According to LAK on r2SCAN geometries, a Zn atom (bonded to 4 O at 1.90 to 2.03 Å) (the higher in coupling of 2 such) in gallium zinc oxide (amorphous, 1 Ga per 5 Zn) (pristine, quenched model 4) (remark: such values missed their lab check; a learned potential made the glass) has a ⁶⁷Zn quadrupole coupling constant (C_Q) of 18.2 MHz. At the LAK on r2SCAN geometries level, a Zn atom (bonded to 4 O; 3.56 Å from the defect) at an O vacancy (charge +2; the missing O was bonded to 4 Zn; nearest metals Zn at 2.2 Å, Zn at 2.2 Å, Zn at 2.3 Å, Zn at 2.6 Å and In at 2.9 Å) in indium zinc oxide (amorphous, 1 In per 5 Zn) (remark: such values missed their lab check; a learned potential made the glass) shows a ⁶⁷Zn quadrupole coupling constant (C_Q) of -16.7 MHz.